DFT results

LaRhGe3 (I4mm), +2.4% biaxial strain in the (110) plane; DFT-r2SCAN; DOS near EF (about ±0.2 eV) 0.298 states/eV per atom; elastic strain energy 12.55 meV/atom; average in-plane stress (tensile positive) 4.130 GPa